DFT results

crystal	space group	system	theory	remark	result
HfGa2-type Al2Ti	-	Pd dopant on an Al site (next to 8 Al and 4 Ti), 1-in-16 replacement	HSE06	doubtful: it includes the strain energy of another functional's geometry	ΔE_sub -1.04 eV
Rh5TiAs	No. 123	neutral Rh on the Ti site, 28-atom supercell, elemental reference states	PBEsol	-	ΔEf 3.06 eV
Ag5Pt	No. 187	Cu dopant on an Ag site (site 2 of 3), 1-in-20 replacement	r2SCAN+SOC	doubtful	density of electronic states g(E) within roughly 0.4 eV on either side of the Fermi level 0.341 states/eV per atom
Al2PdPt2Zr3Mg	No. 8	neutral Al vacancy, 27-atom supercell, elemental reference states	TM	doubtful: it includes the strain energy of another functional's geometry	ΔEf 2.70 eV
SnNi2Hf2	No. 136	(100) surface, 14.0-Å-thick slab	r2SCAN	-	surface formation energy 2.05 J/m²
InCdPSe	-	(11-20) film, ~8 Å thick, indexed on the ordered crystal's axes	HISS	-	calculated band gap Eg 2.47 eV
NiAs-type PtSn	P63/mmc	Si substituting for Pt, 1 in 16	vdW-DF2	doubtful: it includes the strain energy of another functional's geometry	ΔE_sub 1.87 eV
Ag2GeSbS4	No. 31	Se dopant on a S site (site 2 of 3), 1-in-16 replacement	r2SCAN	doubtful: the cells may differ in a second way, such as a distortion that only some of them made, so their differences needn't come from the stated change	ΔE_sub -0.16 eV
Ga3AlZn2Se8	No. 166	-	HSE06	-	CBM effective mass 0.21 m0
CrZn4	-	(110) film, about 13 Å thick ({210} on the underlying cubic axes)	PBEsol	-	magnetic moment 0.67 Bohr magnetons per atom
Mo6NbTi	No. 38	neutral Mo vacancy (site 4 of 4), 32-atom supercell, elemental reference states	PBEsol	-	ΔEf 3.32 eV
Sn3Ge2S2Se8	No. 164	-	optB86b-vdW	-	density of electronic states g(E) within roughly 0.4 eV on either side of the Fermi level 0.283 states/eV per atom
AgSrO2	No. 123	Cu dopant on an Ag site, 1-in-8 replacement	PBEsol+DMFT	-	max. long-lived d moment (PM state) 0.009 μ_B; max. instantaneous d moment 0.368 μ_B
Ga5In2Sb7	No. 119	Cd dopant on a Ga site (site 1 of 3), 1-in-10 replacement	HSE06	doubtful: it includes the strain energy of another functional's geometry	ΔE_sub 0.83 eV
BiGaPt2Zr2	No. 122	(110) surface, 4.5-Å-thick slab	r2SCAN	-	surface formation energy 1.57 J/m²
Ta2Se	No. 129	P dopant on a Se site, 1-in-8 replacement	r2SCAN+D3(BJ)	-	density of electronic states g(E) within roughly 0.4 eV on either side of the Fermi level 0.482 states/eV per atom
Hf4Se	-	(100) film, approximately 8 Å thick, with Zr on the outermost Hf sites	r2SCAN	-	density of electronic states g(E) within roughly 0.2 eV on either side of the Fermi level 1.141 states/eV per atom
Ag4LaMg5	No. 123	(110) surface, 9.3-Å-thick slab	HSE06	doubtful: it includes the strain energy of another functional's geometry	surface formation energy 0.82 J/m²
MgCdZnHgS4	I-4	-	HSE06	-	directionally averaged hole effective mass (harmonic mean) 0.426 m0; formation energy referenced to the I-42m phases of MgCdHg2S4 and MgCdZn2S4 -3.079 meV per atom
Sn6Ni4Ca	No. 121	(001) surface, 14.0-Å-thick slab	PBEsol	-	calculated band gap Eg 0.00 eV
SrKSb	No. 194	(10-10) surface, 10.0-Å-thick slab	r2SCAN+D3(BJ)-ATM+SOC	doubtful: it includes the strain energy of another functional's geometry	surface formation energy 1.00 J/m²
ordered WTe0.75S1.25	No. 6	-	PET-MAD-S 1.6 (machine-learned potential)	doubtful: it includes the strain energy of another functional's geometry	formation energy referenced to the Pmn21 phases of WTe2 and WS2 -13.98 meV per atom
Al3Rh	No. 194	-	optB86b-vdW	-	density of electronic states g(E) within roughly 0.2 eV on either side of the Fermi level 0.210 states/eV per atom
Zn3CdCsAs3	No. 25	neutral Zn vacancy (site 3 of 3), 32-atom supercell, elemental reference states	LDA	doubtful: it includes the strain energy of another functional's geometry	ΔEf 1.10 eV